At the DFT-PBEsol level, BaSb3 (space group P21/c) shows a bulk modulus of 27 GPa.